Computed values

MS1 run on Pd7GaAs2 in I4/mmm, neutral As vacancy, 30-atom cell, from the pure elements (remark: doubtful: it includes the strain energy of another functional's geometry) finished: defect formation energy = 2.6 eV